Simulation summary

[r²SCAN molecular dynamics] Cl-modified Cu(100) (1.0 Cl nm⁻² added to the bare surface), recoil ejection of CuCl from the surface, kick along the outward normal to the group CuCl as a whole with ligands that it shared with its neighbours, which has 8 Cu-Cu and 3 Cl-Cu bonds to the surface and whose Cu lies 1.67 Å below the highest atom, 1.01 nm² cell at 0 K, one trajectory after a recoil of 5.193 eV: sum of the sphere-projected local magnetic moments on the CuCl at 16.71 fs = 0.00 μB, sum of the sphere-projected local magnetic moments on the CuCl at 34.89 fs = 0.00 μB, sum of the sphere-projected local magnetic moments on the CuCl at 54.19 fs = 0.00 μB, sum of the sphere-projected local magnetic moments on the CuCl at 80.81 fs = 0.00 μB, sum of the sphere-projected local magnetic moments on the CuCl at 107.09 fs = 0.00 μB, sum of the sphere-projected local magnetic moments on the CuCl at 142.27 fs = 0.00 μB